Relaxed structures from a DFT study of Ni on Ge's site at the 90° Shockley partial in Ge (Fd-3m)

They can include metastable forms and reference structures, such as a clean host or a free molecule. Learned potentials proposed many of the starting structures, and made any amorphous part.

The defect in the dipole's cell (Ge575Ni, charge +2), relaxed in r2SCAN:
576
Lattice="19.6666 -19.7399 -0.006 21.9507 19.7399 -0.0039 0 0 16.0607" pbc="T T T"
Ge 17.167 -13.568 0.042
Ge 24.097 -13.558 0.037
Ge 19.482 -12.746 0.032
Ge 26.366 -12.689 0.027
Ge 12.452 -10.288 0.03
Ge 14.79 -9.454 -0.005
Ge 10.135 -6.044 0.048
Ge 32.072 6.04 0.042
Ge 34.4 6.945 0.045
Ge 27.419 9.458 -0.004
Ge 29.757 10.289 0.03
Ge 22.717 12.747 0.034
Ge 15.817 12.751 -0.002
Ge 18.1 13.574 0.03
Ge 25.029 13.566 0.045
Ge 21.928 -16.857 0.096
Ge 17.265 -16.033 0.081
Ge 7.804 -6.946 0.053
Ge 10.124 -3.52 0.07
Ge 33.169 -2.99 0.104
Ge 5.281 -2.87 0.113
Ge 36.9 2.868 0.089
Ge 9.04 3.032 0.116
Ge 32.069 3.511 0.064
Ge 4.535 3.725 0.1
Ge 17.991 16.028 0.087
Ge 24.922 16.03 0.089
Ge 20.265 16.866 0.088
Ge 39.559 -0.418 0.154
Ge 2.58 0.419 0.196
Ge 37.164 0.401 0.195
Ge 4.936 -0.409 0.266
Ge 9.488 0.654 0.548
Ge 32.688 -0.625 0.59
Ge 30.329 -0.652 1.545
Ge 11.866 0.668 1.49
Ge 16.453 -0.413 1.762
Ge 23.401 -0.403 1.834
Ge 18.814 0.414 1.823
Ge 25.756 0.426 1.782
Ge 29.773 -10.223 1.935
Ge 32.088 -7.089 1.933
Ge 25.224 -6.989 1.941
Ge 20.66 -6.164 1.94
Ge 27.524 -6.186 1.918
Ge 20.776 -3.698 1.902
Ge 27.586 -3.748 1.885
Ge 13.733 -3.631 1.897
Ge 29.894 -3.037 1.872
Ge 16.135 -2.864 1.89
Ge 23.107 -2.859 1.892
Ge 19.103 2.869 1.887
Ge 26.073 2.877 1.9
Ge 12.308 3.051 1.86
Ge 28.469 3.648 1.911
Ge 21.436 3.705 1.897
Ge 14.621 3.759 1.873
Ge 14.678 6.201 1.915
Ge 21.549 6.17 1.941
Ge 16.976 7.012 1.93
Ge 23.878 6.994 1.95
Ge 10.118 7.103 1.936
Ge 12.432 10.238 1.942
Ge 20.648 -13.566 2.047
Ge 15.987 -12.749 2.045
Ge 22.945 -12.737 2.037
Ge 15.965 -10.274 2.007
Ge 22.908 -10.277 1.992
Ge 18.294 -9.458 1.993
Ge 11.289 -9.426 2.04
Ge 25.2 -9.437 1.979
Ge 18.332 -6.989 1.951
Ge 11.306 -6.915 2.043
Ge 34.357 -6.234 2.029
Ge 13.664 -6.117 1.956
Ge 28.543 6.13 1.964
Ge 7.846 6.258 2.046
Ge 30.903 6.918 2.039
Ge 30.921 9.429 2.039
Ge 16.995 9.465 1.966
Ge 23.914 9.463 1.994
Ge 19.293 10.286 1.988
Ge 26.242 10.28 2.007
Ge 19.251 12.745 2.032
Ge 26.219 12.755 2.047
Ge 21.547 13.571 2.043
Ge 18.459 -16.852 2.096
Ge 20.757 -16.027 2.093
Ge 13.662 -13.588 2.062
Ge 6.594 -6.148 2.067
Ge 34.296 -3.803 2.093
Ge 6.513 -3.671 2.106
Ge 36.521 -2.884 2.105
Ge 8.832 -2.769 2.117
Ge 33.373 2.78 2.115
Ge 5.684 2.896 2.118
Ge 35.692 3.678 2.092
Ge 7.908 3.825 2.111
Ge 21.433 16.033 2.09
Ge 23.729 16.856 2.101
Ge 1.443 -0.42 2.183
Ge 40.697 0.419 2.161
Ge 36.145 -0.433 2.279
Ge 6.051 0.443 2.295
Ge 8.431 -0.325 2.484
Ge 33.775 0.348 2.501
Ge 12.933 -0.311 3.574
Ge 29.273 0.323 3.61
Ge 15.333 0.427 3.748
Ge 19.93 -0.416 3.843
Ge 26.88 -0.412 3.764
Ge 22.281 0.427 3.846
Ge 28.625 -9.443 3.944
Ge 28.629 -7.023 3.929
Ge 30.945 -6.318 3.927
Ge 24.111 -6.147 3.942
Ge 30.947 -3.917 3.898
Ge 17.283 -3.698 3.906
Ge 24.221 -3.684 3.904
Ge 19.641 -2.874 3.904
Ge 26.537 -2.861 3.882
Ge 12.563 -2.763 3.897
Ge 29.645 2.775 3.906
Ge 15.671 2.876 3.874
Ge 22.568 2.884 3.907
Ge 17.988 3.702 3.896
Ge 24.924 3.709 3.91
Ge 11.258 3.933 3.893
Ge 18.091 6.167 3.938
Ge 11.26 6.334 3.932
Ge 13.577 7.037 3.93
Ge 19.488 -12.74 4.049
Ge 26.365 -12.691 4.042
Ge 12.453 -10.285 4.048
Ge 19.456 -10.275 4.006
Ge 26.333 -10.254 3.992
Ge 14.791 -9.451 4.011
Ge 21.767 -9.449 3.994
Ge 14.824 -6.966 3.969
Ge 21.802 -6.984 3.954
Ge 17.176 -6.167 3.953
Ge 25.033 6.177 3.958
Ge 20.406 6.992 3.951
Ge 27.383 6.979 3.972
Ge 13.579 9.455 3.95
Ge 20.438 9.455 3.992
Ge 27.417 9.463 4.014
Ge 15.87 10.269 3.987
Ge 22.75 10.281 4.004
Ge 29.758 10.287 4.048
Ge 15.839 12.703 4.033
Ge 22.715 12.748 4.046
Ge 18.109 13.567 4.048
Ge 21.924 -16.857 4.109
Ge 17.282 -16.022 4.101
Ge 17.175 -13.559 4.059
Ge 24.095 -13.559 4.052
Ge 7.804 -6.947 4.071
Ge 10.135 -6.044 4.064
Ge 10.124 -3.519 4.086
Ge 33.167 -3.011 4.113
Ge 5.281 -2.869 4.124
Ge 36.924 2.879 4.114
Ge 9.039 3.029 4.13
Ge 32.084 3.53 4.086
Ge 4.533 3.724 4.114
Ge 32.074 6.05 4.062
Ge 34.406 6.952 4.062
Ge 25.029 13.566 4.058
Ge 18.006 16.022 4.103
Ge 24.922 16.031 4.102
Ge 20.278 16.863 4.11
Ge 39.623 -0.414 4.196
Ge 2.571 0.418 4.199
Ge 4.93 -0.409 4.273
Ge 37.273 0.42 4.253
Ge 32.721 -0.637 4.571
Ge 9.486 0.651 4.564
Ge 30.351 -0.651 5.531
Ge 11.864 0.667 5.507
Ge 16.456 -0.413 5.783
Ge 23.409 -0.402 5.848
Ge 18.818 0.415 5.848
Ge 25.766 0.426 5.794
Ge 29.773 -10.223 5.95
Ge 32.087 -7.085 5.945
Ge 27.528 -6.181 5.931
Ge 20.776 -3.696 5.917
Ge 27.592 -3.74 5.895
Ge 13.733 -3.631 5.915
Ge 29.905 -3.034 5.884
Ge 16.136 -2.864 5.908
Ge 23.107 -2.857 5.905
Ge 19.102 2.872 5.905
Ge 26.079 2.877 5.912
Ge 12.307 3.05 5.877
Ge 28.477 3.646 5.916
Ge 21.436 3.706 5.918
Ge 14.62 3.757 5.891
Ge 14.679 6.198 5.935
Ge 15.967 -10.273 6.023
Ge 22.91 -10.274 6.007
Ge 18.295 -9.456 6.009
Ge 25.202 -9.434 5.994
Ge 18.332 -6.988 5.967
Ge 25.227 -6.985 5.955
Ge 20.661 -6.163 5.956
Ge 34.363 -6.246 6.039
Ge 13.664 -6.117 5.973
Ge 28.546 6.129 5.975
Ge 21.548 6.172 5.959
Ge 16.979 7.004 5.954
Ge 23.877 6.995 5.969
Ge 10.117 7.102 5.95
Ge 17.001 9.453 5.995
Ge 23.912 9.465 6.011
Ge 12.431 10.24 5.954
Ge 19.297 10.281 6.004
Ge 26.241 10.281 6.025
Ge 19.261 12.738 6.047
Ge 18.47 -16.85 6.118
Ge 20.765 -16.022 6.111
Ge 13.666 -13.589 6.078
Ge 20.653 -13.562 6.064
Ge 15.99 -12.748 6.062
Ge 22.948 -12.734 6.054
Ge 11.29 -9.426 6.058
Ge 11.306 -6.915 6.06
Ge 6.591 -6.144 6.081
Ge 34.302 -3.818 6.097
Ge 6.51 -3.667 6.121
Ge 36.526 -2.893 6.113
Ge 8.831 -2.767 6.133
Ge 33.382 2.772 6.13
Ge 5.681 2.896 6.133
Ge 35.699 3.677 6.112
Ge 7.907 3.824 6.126
Ge 7.844 6.257 6.061
Ge 30.907 6.913 6.061
Ge 30.923 9.426 6.059
Ge 26.216 12.757 6.063
Ge 21.555 13.568 6.061
Ge 21.445 16.028 6.108
Ge 23.738 16.855 6.119
Ge 1.473 -0.418 6.208
Ge 40.748 0.426 6.193
Ge 36.174 -0.439 6.281
Ge 6.041 0.441 6.309
Ge 8.425 -0.324 6.499
Ge 33.806 0.335 6.488
Ge 12.93 -0.313 7.588
Ge 29.298 0.336 7.609
Ge 26.905 -0.41 7.771
Ge 15.329 0.425 7.763
Ge 28.632 -7.019 7.942
Ge 30.947 -6.311 7.94
Ge 30.962 -3.91 7.912
Ge 17.287 -3.698 7.923
Ge 24.224 -3.681 7.916
Ge 19.647 -2.872 7.922
Ge 26.54 -2.855 7.891
Ge 12.562 -2.763 7.913
Ge 19.949 -0.416 7.865
Ge 22.311 0.424 7.875
Ge 29.654 2.783 7.913
Ge 15.671 2.873 7.891
Ge 22.577 2.883 7.924
Ge 17.988 3.699 7.915
Ge 24.935 3.702 7.929
Ge 11.257 3.935 7.909
Ge 11.26 6.338 7.948
Ge 13.575 7.044 7.946
Ge 19.457 -10.275 8.022
Ge 26.336 -10.251 8.007
Ge 14.791 -9.454 8.027
Ge 21.769 -9.447 8.01
Ge 28.627 -9.439 7.958
Ge 14.825 -6.967 7.986
Ge 21.805 -6.982 7.969
Ge 17.177 -6.167 7.97
Ge 24.115 -6.144 7.957
Ge 18.094 6.161 7.959
Ge 25.036 6.173 7.974
Ge 20.406 6.993 7.969
Ge 27.388 6.972 7.989
Ge 13.577 9.467 7.967
Ge 20.439 9.457 8.011
Ge 27.418 9.458 8.029
Ge 15.868 10.279 8.008
Ge 22.75 10.282 8.023
Ge 21.928 -16.856 8.129
Ge 17.282 -16.025 8.119
Ge 17.177 -13.562 8.075
Ge 24.097 -13.557 8.069
Ge 19.489 -12.74 8.066
Ge 26.367 -12.689 8.057
Ge 12.454 -10.289 8.064
Ge 7.802 -6.941 8.083
Ge 10.134 -6.042 8.079
Ge 10.123 -3.518 8.102
Ge 33.188 -3.022 8.115
Ge 5.281 -2.869 8.144
Ge 36.927 2.867 8.131
Ge 9.037 3.032 8.146
Ge 32.096 3.495 8.116
Ge 4.536 3.725 8.131
Ge 32.08 6.031 8.084
Ge 34.404 6.944 8.077
Ge 29.755 10.295 8.059
Ge 15.837 12.718 8.056
Ge 22.717 12.748 8.066
Ge 18.114 13.561 8.058
Ge 25.03 13.567 8.077
Ge 18.015 16.01 8.109
Ge 24.923 16.032 8.122
Ge 20.283 16.86 8.121
Ge 39.638 -0.416 8.203
Ge 2.579 0.42 8.23
Ge 4.935 -0.407 8.299
Ge 37.294 0.411 8.255
Ge 32.787 -0.641 8.569
Ge 9.483 0.654 8.579
Ge 30.413 -0.632 9.518
Ge 11.862 0.668 9.52
Ge 16.453 -0.414 9.795
Ge 25.84 0.415 9.836
Ge 27.532 -6.172 9.942
Ge 20.785 -3.697 9.934
Ge 27.597 -3.732 9.902
Ge 13.733 -3.631 9.929
Ge 29.902 -3.002 9.881
Ge 16.135 -2.865 9.923
Ge 23.122 -2.857 9.925
Ge 23.455 -0.405 9.879
Ge 18.814 0.414 9.859
Ge 19.104 2.869 9.92
Ge 26.095 2.872 9.933
Ge 12.306 3.05 9.892
Ge 28.493 3.633 9.94
Ge 21.437 3.706 9.931
Ge 14.619 3.757 9.905
Ge 14.678 6.199 9.949
Ge 15.959 -10.287 10.038
Ge 22.913 -10.273 10.023
Ge 29.776 -10.212 9.966
Ge 18.29 -9.464 10.024
Ge 25.205 -9.43 10.01
Ge 32.088 -7.061 9.965
Ge 18.332 -6.993 9.982
Ge 25.232 -6.981 9.97
Ge 20.663 -6.164 9.972
Ge 13.664 -6.117 9.988
Ge 28.551 6.121 9.993
Ge 21.549 6.172 9.974
Ge 16.978 7.005 9.969
Ge 23.878 6.995 9.983
Ge 10.12 7.11 9.967
Ge 16.999 9.455 10.011
Ge 23.914 9.464 10.027
Ge 12.431 10.256 9.973
Ge 19.295 10.284 10.022
Ge 26.242 10.281 10.039
Ge 18.468 -16.854 10.136
Ge 20.763 -16.024 10.129
Ge 13.647 -13.624 10.091
Ge 20.652 -13.564 10.08
Ge 15.976 -12.769 10.076
Ge 22.948 -12.733 10.07
Ge 11.29 -9.424 10.071
Ge 11.306 -6.913 10.074
Ge 34.359 -6.217 10.065
Ge 6.593 -6.145 10.098
Ge 34.282 -3.774 10.148
Ge 6.511 -3.669 10.139
Ge 36.538 -2.907 10.112
Ge 8.831 -2.767 10.149
Ge 5.685 2.899 10.15
Ge 35.671 3.621 10.127
Ge 7.909 3.829 10.142
Ge 7.847 6.263 10.077
Ge 30.904 6.929 10.063
Ge 30.92 9.436 10.066
Ge 19.256 12.742 10.067
Ge 26.218 12.756 10.079
Ge 21.551 13.569 10.078
Ge 21.439 16.029 10.126
Ge 23.733 16.857 10.138
Ge 1.461 -0.417 10.233
Ge 40.725 0.419 10.221
Ge 33.363 2.645 10.168
Ge 36.204 -0.459 10.269
Ge 6.048 0.444 10.329
Ge 8.429 -0.324 10.517
Ge 33.823 0.126 10.617
Ge 12.93 -0.312 11.602
Ge 29.495 0.301 11.686
Ge 27.014 -0.431 11.816
Ge 15.329 0.425 11.776
Ge 30.988 -3.792 11.926
Ge 17.287 -3.699 11.936
Ge 24.24 -3.681 11.936
Ge 19.646 -2.874 11.934
Ge 26.568 -2.864 11.919
Ge 12.562 -2.763 11.928
Ge 19.941 -0.417 11.871
Ge 22.299 0.424 11.873
Ge 29.682 2.779 11.941
Ge 15.671 2.873 11.905
Ge 22.577 2.883 11.936
Ge 17.988 3.699 11.928
Ge 24.936 3.704 11.939
Ge 11.258 3.936 11.924
Ge 19.454 -10.279 12.037
Ge 26.35 -10.231 12.022
Ge 14.793 -9.453 12.041
Ge 21.767 -9.449 12.025
Ge 28.645 -9.406 11.973
Ge 14.826 -6.967 11.999
Ge 21.807 -6.983 11.984
Ge 28.659 -6.973 11.957
Ge 17.178 -6.168 11.984
Ge 30.977 -6.228 11.953
Ge 24.12 -6.145 11.974
Ge 18.093 6.162 11.973
Ge 25.037 6.173 11.987
Ge 11.26 6.339 11.963
Ge 13.575 7.042 11.959
Ge 20.405 6.993 11.983
Ge 27.388 6.973 12.001
Ge 13.576 9.465 11.979
Ge 20.438 9.457 12.027
Ge 27.419 9.458 12.043
Ge 15.865 10.28 12.021
Ge 22.75 10.281 12.037
Ge 21.932 -16.853 12.144
Ge 17.272 -16.034 12.134
Ge 17.168 -13.571 12.09
Ge 24.104 -13.549 12.083
Ge 19.483 -12.745 12.08
Ge 26.375 -12.674 12.072
Ge 12.457 -10.284 12.076
Ge 7.803 -6.945 12.1
Ge 10.135 -6.043 12.094
Ge 10.123 -3.519 12.117
Ge 33.174 -2.722 12.083
Ge 36.914 2.851 12.145
Ge 32.088 3.552 12.085
Ge 4.539 3.732 12.146
Ge 32.079 6.067 12.075
Ge 34.407 6.951 12.086
Ge 29.757 10.29 12.076
Ge 15.83 12.722 12.07
Ge 22.716 12.747 12.081
Ge 18.108 13.566 12.081
Ge 25.029 13.566 12.092
Ge 18 16.016 12.128
Ge 24.922 16.03 12.137
Ge 20.272 16.859 12.142
Ge 5.28 -2.869 12.16
Ge 39.607 -0.421 12.24
Ge 2.58 0.422 12.245
Ge 9.039 3.032 12.162
Ge 4.935 -0.408 12.313
Ge 37.24 0.389 12.292
Ni 32.531 -0.496 12.474
Ge 9.486 0.654 12.595
Ge 11.864 0.668 13.535
Ge 30.517 -0.623 13.74
Ge 16.453 -0.414 13.808
Ge 25.805 0.415 13.809
Ge 20.781 -3.7 13.945
Ge 27.614 -3.734 13.941
Ge 13.733 -3.631 13.943
Ge 29.92 -2.994 13.947
Ge 16.135 -2.865 13.936
Ge 23.116 -2.859 13.935
Ge 23.43 -0.406 13.868
Ge 18.814 0.413 13.87
Ge 19.104 2.868 13.933
Ge 26.091 2.869 13.94
Ge 12.307 3.051 13.907
Ge 28.489 3.636 13.948
Ge 21.437 3.706 13.943
Ge 14.62 3.758 13.919
Ge 22.913 -10.273 14.037
Ge 29.775 -10.211 13.978
Ge 18.288 -9.466 14.039
Ge 25.206 -9.429 14.025
Ge 32.078 -7.06 13.967
Ge 18.33 -6.995 13.997
Ge 25.236 -6.981 13.987
Ge 20.661 -6.167 13.985
Ge 27.537 -6.171 13.967
Ge 34.328 -6.169 14.042
Ge 13.664 -6.118 14.002
Ge 28.55 6.122 14.004
Ge 14.678 6.2 13.963
Ge 21.549 6.171 13.988
Ge 16.977 7.006 13.983
Ge 23.878 6.995 13.997
Ge 10.119 7.112 13.98
Ge 16.998 9.456 14.024
Ge 23.914 9.464 14.041
Ge 12.43 10.259 13.978
Ge 19.294 10.285 14.038
Ge 18.466 -16.854 14.148
Ge 20.762 -16.024 14.142
Ge 13.638 -13.621 14.104
Ge 20.652 -13.564 14.093
Ge 15.97 -12.77 14.09
Ge 22.948 -12.733 14.084
Ge 15.957 -10.289 14.053
Ge 11.29 -9.426 14.085
Ge 11.306 -6.915 14.088
Ge 6.593 -6.146 14.113
Ge 34.253 -3.7 14.081
Ge 36.517 -2.887 14.136
Ge 33.3 2.733 14.12
Ge 35.652 3.626 14.129
Ge 7.848 6.263 14.092
Ge 30.907 6.917 14.082
Ge 30.922 9.428 14.084
Ge 26.243 10.28 14.053
Ge 19.255 12.743 14.083
Ge 26.218 12.755 14.093
Ge 21.55 13.568 14.093
Ge 21.436 16.028 14.14
Ge 6.512 -3.669 14.153
Ge 8.831 -2.768 14.164
Ge 1.461 -0.419 14.246
Ge 40.727 0.422 14.232
Ge 5.686 2.898 14.165
Ge 7.91 3.829 14.157
Ge 23.731 16.855 14.152
Ge 36.001 -0.466 14.264
Ge 6.049 0.444 14.344
Ge 33.476 0.219 14.417
Ge 8.43 -0.324 14.531
Ge 12.931 -0.312 15.617
Ge 29.256 0.326 15.678
Ge 26.872 -0.418 15.82
Ge 15.33 0.425 15.79
Ge 19.645 -2.874 15.947
Ge 26.536 -2.865 15.931
Ge 12.563 -2.763 15.942
Ge 19.94 -0.418 15.882
Ge 22.297 0.424 15.882
Ge 15.671 2.873 15.919
Ge 22.574 2.882 15.948
Ge 17.989 3.698 15.941
Ge 24.932 3.703 15.949
Ge 11.258 3.937 15.938
Ge 26.336 -10.253 16.038
Ge 21.765 -9.451 16.038
Ge 28.627 -9.44 15.991
Ge 14.824 -6.968 16.014
Ge 21.802 -6.987 15.999
Ge 28.632 -7.021 15.978
Ge 30.948 -6.319 15.98
Ge 17.176 -6.168 15.998
Ge 24.113 -6.149 15.987
Ge 30.958 -3.921 15.956
Ge 17.285 -3.699 15.95
Ge 24.221 -3.687 15.951
Ge 29.63 2.773 15.966
Ge 18.093 6.161 15.986
Ge 25.036 6.172 16
Ge 11.26 6.341 15.976
Ge 13.576 7.047 15.971
Ge 20.405 6.992 15.997
Ge 27.388 6.972 16.014
Ge 13.574 9.47 15.989
Ge 20.439 9.456 16.04
Ge 15.857 10.301 16.02
Ge 19.453 -10.28 16.051
Ge 22.75 10.281 16.051
